BaSrPt2Te2 [Imm2, No. 44] / r²SCAN / mean distance from Sr to its 12 nearest neighbours: 3.487 Å
Sr3CaSc2Ag8Ge6 [Fmm2, No. 42] / r²SCAN / mean distance from Sr to its 12 nearest neighbours: 3.365 Å